Calculated properties

compound	case	functional	remark	zinc-67 quadrupolar coupling C_Q [MHz]
amorphous InGaZnO4 generated with a cooling rate of 3 K/ps	Zn atom (bonded to 5 O at 1.96 to 2.30 Å), quenched structure 5, no defects	r²SCAN with semicore states	such values missed their lab check; a learned potential made the glass; the sign means little, as η is near 1	21.4